First-principles data

- low-density non-crystalline InGaZnO4 (mass density 5.53 g/cm³), Ga atom (bonded to 4 O; 2.48 Å from the defect) at an O vacancy (charge +2; the missing O was bonded to 1 In and 2 Ga; nearest metals In at 2.3 Å, Ga at 2.5 Å, Zn at 2.9 Å, Ga at 3.1 Å and Ga at 3.5 Å): r2SCAN (remark: such values missed their lab check; a learned potential made the glass) C_Q(⁷¹Ga) 19.5 MHz, electric-field-gradient (EFG) asymmetry η 0.24